{"formula": "GaSb: GaSb with 2 Si added, and 1 Ga and 2 Sb removed, in charge state −2, structure 8c1900", "xc": "DFT (r2SCAN)", "energy difference ΔE with respect to the starting configuration [eV]": -1.14}